ordered ZrS0.5Se1.5 [#156] | GFN1-xTB (tight binding) (remark: doubtful: it relaxed to a cell whose proportions differ from the given one's by over 8%) | polycrystalline shear modulus in the Voigt-Reuss-Hill approximation: 16.12 GPa | E_Hill: 42.85 GPa | elastic stiffness constant C11: 90.57 GPa | elastic stiffness constant C12: 27.91 GPa | elastic stiffness constant C13: 23.73 GPa
hexagonal PtPb | DFT-PBE | density of states N(E) averaged over approximately EF ± 0.2 eV: 0.502 states/eV per atom | ⟨vF⟩: 7.964 10⁵ m/s
GeSi2N4 [#122] | DFT-PBE | theoretical energy band gap: 3.11 eV
ordered Sn1.5Ge1.5As4 [#146], uniaxially strained by -3% along [0001], zero transverse strain | DFT-PBE (remark: without LO-TO splitting) | maximum zone-center phonon frequency (no LO-TO splitting): 248 cm⁻¹
SiGe [Pmma] | DFT (r2SCAN) | V/N: 21.4 Å³/atom
α-GeTe [#160] | HSEsol | theoretical energy band gap: 0.54 eV; vs observed: optical gap = 0.8 eV (crystalline, approximate absorption edge, probably Burstein-shifted above the true gap)
LiPdIn2 [#225] | DFT-PBEsol | mass density: 8.267 g/cm³ | average distance from each atom to its closest neighbor: 2.818 Å | a: 6.508 Å | average of the 8 shortest interatomic distances from the In site: 2.818 Å
Ti2CN [#65], +2.4% shear, axes [001] and [100] | DFT (r2SCAN) | average distance from each atom to its closest neighbor: 2.126 Å | smallest first-neighbour distance of nitrogen: 2.129 Å | maximum first-shell bond length around nitrogen: 2.173 Å
MgMn2S4 [#227], uniaxially strained by -4.5% along [110], zero transverse strain | DFT (LDA) | average distance from each atom to its closest neighbor: 2.276 Å | smallest first-neighbour distance of magnesium: 2.319 Å | maximum first-shell bond length around magnesium: 2.323 Å
Ni3Ag3Ga2 [#47] | MACE-MPA-0 (machine-learned potential) | polycrystalline shear modulus in the Voigt-Reuss-Hill approximation: 38.32 GPa | E_Hill: 103.5 GPa
MoS2, free-standing 2D crystal | hybrid DFT (HSE06) | theoretical energy band gap: 2.31 eV
In4NSb3 [#38] | DFT-PBE | theoretical energy band gap: 0.00 eV
RuCo5Ni [#8], +1.2% strain applied along the [010] axis | DFT-PBE | a: 8.379 Å | lattice parameter b: 2.559 Å | lattice constant c: 7.487 Å | mass density: 9.439 g/cm³ | average distance from each atom to its closest neighbor: 2.487 Å | smallest first-neighbour distance of nickel: 2.479 Å
cubic NbN | DFT-PBE | a: 4.419 Å | mass density: 8.230 g/cm³ | average distance from each atom to its closest neighbor: 2.209 Å; vs observed: a = 4.394 Å (NaCl type, 298 K), density = 8.43 g/cm³ (B1 (NaCl))
MgSnZn2O4 [P3m1] | MACE-MPA-0 (machine-learned potential) | enthalpy of formation: -1.71 eV atom⁻¹
ScCu [#221], keeping the YCu lattice | DFT (r2SCAN) | density of states N(E) averaged over approximately EF ± 0.2 eV: 0.740 states/eV per atom | ⟨vF⟩: 4.965 10⁵ m/s
Tl6VO5 [#107] | PBE+U | largest atomic spin magnetic moment: 0.970 μB
SnGe7 [P-43m] | DFT (LDA) | V/N: 23.6 Å³/atom
TiSn3S8 [R-3m] | DFT-PBE | effective mass of electrons: 0.64 mₑ
ordered Zn0.5Cd0.5O [#8], under biaxial strain of +2% in the (010) plane | DFT-PBE | maximum first-shell bond length around zinc: 2.065 Å | relative change in the (010) interplanar spacing: -2.258 %
ordered Hf0.4Zr0.2Ti0.4N [#160], under biaxial strain of -1.5% in the (0001) plane | DFT (LDA) | a: 3.045 Å | lattice constant c: 38.26 Å | mass density: 9.953 g/cm³ | average distance from each atom to its closest neighbor: 2.157 Å | smallest first-neighbour distance of hafnium: 2.187 Å | maximum first-shell bond length around hafnium: 2.212 Å
Ge6Sn2Se7Te [Pm], +3% biaxial strain in the (001) plane, other dimensions held | DFT (r2SCAN) | average distance from each atom to its closest neighbor: 2.624 Å | smallest first-neighbour distance of selenium: 2.516 Å | maximum first-shell bond length around selenium: 3.447 Å
rock-salt RbF | HSE06@PBE | theoretical direct gap Eg,dir: 7.599 eV; vs observed: band gap = 10.3 eV (rock salt, mostly low-temperature values)
Sn2AlTaO6 [P4/mmm] | DFT-PBE | V/N: 12.4 Å³/atom